r2SCAN run on a-InGaZnO4 (cooling rate 270 K/ps), O atom (bonded to 1 In and 2 Ga; to 2 In and 2 Ga without the defect; 3.28 Å from the defect) at interstitial H (charge -1; as a hydroxyl; nearest metals Zn at 2.4 Å, Ga at 2.4 Å, Ga at 2.5 Å, In at 2.7 Å and Zn at 2.7 Å) (remark: such values missed their lab check; a learned potential made the glass; the structure isn't a minimum in HSE06; it may ionize in a larger cell; metals trap two of the electrons, and in HSE06 such forms are almost never as stable as charge +1) finished: NQCC C_Q for ¹⁷O = 3.47 MHz, η (EFG) = 0.28